DFT results

With r2SCAN, we obtain for thulium platinum germanide (TmPtGe) (Pnma) an elastic constant (C11) of 204 GPa, an elastic constant (C12) of 71.2 GPa, an elastic constant (C13) of 82.3 GPa, an elastic constant (C22) of 243 GPa, an elastic constant (C23) of 146 GPa and an elastic constant (C33) of 233 GPa.

With r2SCAN+rVV10, we obtain for iron tantalum sulfide (Fe2TaS3) (P2_1/m) an elastic constant (C46) of 30.2 GPa.

Calculations on Fe4CuAl5 (P4/mmm) with r2SCAN yield an elastic constant (C11) of 183 GPa, an elastic constant (C12) of 88.0 GPa, an elastic constant (C13) of 82.7 GPa, an elastic constant (C33) of 231 GPa, an elastic constant (C44) of 119 GPa and an elastic constant (C66) of 143 GPa.

Calculations on K3Ir2O6 (R-3) with r2SCAN yield an elastic constant (C15) of -0.9 GPa.